[rev-vdW-DF2 on r²SCAN+rVV10 geometries] hydrogenated amorphous silicon carbide (SiC:H) with 42% H (modelled as Si40C44H60), reaction Si-H + HCl → Si-Cl + H2 of one molecule with one Si-H bond, at one 1.49 Å bond picked for a low transition state, with the attacked Si bonded to 1 H and 3 C, and the leaving H to 1 Si (remark: barely checked against measurements; the glass is a bond-switching model; probably about 0.2 eV too low, to judge by coupled cluster on molecules): relative TS energy ΔE_TS (w.r.t. the gas-phase reactant and guest-free glass) = 0.66 eV, activation energy relative to the molecule's lowest-energy state next to the bond = 0.78 eV
[HSE06 hybrid DFT] rutile SnO₂, point defect Naᵢ, most stable configuration on the diffusion path (remark: not checked against measurements): relaxation volume in charge state +1 with the Fermi level at the valence band maximum = 8.4 Å^3, ΔV_rel (q = +1, E_F = E_C) = 17.2 Å^3
[a collision-limit estimate on ωB97M(2)//PBE0-D3(BJ)] gas-phase reaction Hf(nPr)Cl3 → HfCl3 + nPr (remark: not checked against measurements): upper-limit estimate of log10(k_∞ / s⁻¹) at T = 200 °C = -15.0, upper-limit estimate of log10(k_∞ / s⁻¹) at T = 300 °C = -9.0, upper-limit estimate of log10(k_∞ / s⁻¹) at T = 400 °C = -4.8
[r2SCAN meta-GGA] Cl on O's site in amorphous In-Ga-Zn oxide (In:Ga:Zn = 2:1:1), charge +1, as a chloride ion, with Cl bonded to Zn at 2.36 Å, In at 2.52 Å (remark: a learned potential made the glass): largest harmonic vibrational wavenumber with only the defect atoms free to move = 257 cm⁻¹, net Bader charge of that chlorine atom = -0.66 e
[CCSD(T)//ωB97X-D3(BJ)] gaseous ZrO(OH), name: hydroxooxozirconium (remark: not checked against measurements): vertical ionization energy = 6.72 eV, IE_ad = 6.69 eV, vertical electron affinity = 1.36 eV, EA (adiabatic) = 1.45 eV, vertical detachment energy (VDE) of the anion = 1.46 eV
[optB88-vdW//rev-vdW-DF2] step Al(C₂H₅)* + H* ⟶ C₂H₆* + Al* on the mixed Al/Sc-terminated Al₃Sc(111) slab (remark: the same calculation in rev-vdW-DF2 missed its lab check): transition-state energy relative to the separately adsorbed reactants = 1.99 eV
[HSE06-D3(BJ)//r²SCAN+rVV10] hydroxylated monoclinic ZrO₂ (1̄11) surface with a bridging OH density of 4.5 nm⁻², reaction OH* + AcOH → OAc* + H2O (AcOH = acetic acid), 1.33 nm² surface unit cell (remark: not checked against measurements; the product isn't quite the equation's): ΔE_r for forming the adsorbed products from the non-interacting reactants = -1.67 eV, reaction energy including product desorption, relative to the separated reactants = -1.20 eV
[HSE06 on r²SCAN geometries] non-crystalline In–Ga–Zn oxide with [In]:[Ga]:[Zn] = 3:1:2, Ga atom (neighbours O at 1.83, 1.84 and 1.85 Å; H at 1.60 Å; nearest metal Ga at 3.10 Å; 1.6 Å from the defect) at an O vacancy holding two H (charge +2; as one H on metal and a hydroxyl; the missing O was bonded to 2 In and 1 Ga; nearest metals Ga at 1.8 Å, In at 2.2 Å, In at 2.4 Å, Ga at 3.4 Å and Zn at 3.5 Å) (remark: such values missed their lab check; a learned potential made the glass): ⁷¹Ga quadrupole coupling C_Q (eQV_zz/h) = 6.4 MHz, η (EFG) = 0.64
[HSE06-D3(BJ)//r²SCAN+rVV10 with a CCSD(T) cluster correction] amorphous SiO2 with 4.1 OH per nm², etch step (*O)3SiF + ClF3(g) → (*O)2SiF2 + *OClF2 (ClF3 breaking the Si-O back bond), at the Si that starts bonded to F at 1.59, O at 1.60, O at 1.61 and O at 1.63 Å, whose 1.63 Å bond breaks, 1.45 nm² cell (remark: not checked against measurements; one patch of a glass that a learned potential made; one site of one small amorphous model; the reference surface relaxed to a lower form; the surface is metastable, as it has a lower form): adsorption energy E_ads before reaction (negative = exothermic) = -0.58 eV, energy of the product state with respect to the non-interacting reactants = -1.24 eV
[PBEsol on rescaled r²SCAN geometries] PtAl2 (Fm-3m), C trapped at a vacancy of Pt, C next to 8 Al, including the vacancy's formation, C taken from diamond, removed Pt referred to the pure element (remark: not checked against measurements): E_sol (no ZPE) = 3.72 eV
[GGA-PBEsol] NiAl (Pm-3m): lattice parameter a = 2.864 Å [experiment: a = 2.881 Å (B2)]
[HSE06 hybrid DFT] monoclinic HfO2 (P21/c), Ti on Hf's site next to interstitial H, charge 0, spin 1/2, about C1 symmetry, nucleus: O with 1 H at 1.80 Å, 2 Hf at 2.05 to 2.11 Å and 1 Ti at 2.09 Å, 2.09 Å from the atom with the most spin: ¹⁷O principal hyperfine coupling constant (smallest in magnitude) = -0.34 MHz, principal component of A(¹⁷O) with the second-largest magnitude = 4.67 MHz, ¹⁷O principal hyperfine coupling constant (largest in magnitude) = 5.66 MHz, core contribution to the ¹⁷O Fermi contact term = 0.05 MHz
[PBE0-D3(BJ)/SMD//B3LYP-D4 with 12 explicit outer waters] aqueous speciation reaction [MoO₂Cl(OH)(H₂O)₂] + Cl⁻ + H⁺ = [MoO₂Cl₂(H₂O)₂] + H₂O (remark: not checked against measurements, and ωB97M-V/SMD's mean absolute error on binding constants is 1.8 log units): log_10 K (25 °C) = -7.7
[rev-vdW-DF2] AlCl₃* + CoCl₂* -> AlCl₄* + CoCl* on Al/Co-terminated CoAl (110) (remark: this method missed its lab check; only an estimate, as no saddle converged): transition-state energy relative to the separately adsorbed reactants = 1.10 eV
[B2GP-PLYP-D3(BJ)//ωB97X-D3(BJ)] gaseous PdCp(NH2), name: amido(cyclopentadienyl)palladium (remark: not checked against measurements; lacks the spin-orbit correction): vertical detachment energy of the rearranged anion = 2.26 eV
[transition-state theory on r²SCAN+rVV10] Si₀.₅Ge₀.₅(100) 2×1 with a single H bonded to each dimer atom, etch step (*Ge)Ge(OH)3 + H2O(g) → *GeH + Ge(OH)4(g) (H2O breaking the last Ge-Ge back bond; once the site has reacted with 2 H2O), surface unit cell of 1.22 nm² (remark: this method missed its lab check on barriers; one random arrangement of the alloy): log10 r (r in s⁻¹ per free site) from the gas phase at 1 Torr, 25 °C = -18.7, log10 r (r in s⁻¹ per free site) from the gas phase at 1 Torr, 250 °C = -10.0, log10 r (r in s⁻¹ per free site) from the gas phase at 1 Torr, 600 °C = -5.3, log10 of the surface reaction rate constant in s⁻¹ at 25 °C, from the adsorbed state = -15.5, log10 of the surface reaction rate constant in s⁻¹ at 250 °C, from the adsorbed state = -3.9, log10 of the surface reaction rate constant in s⁻¹ at 600 °C, from the adsorbed state = 2.2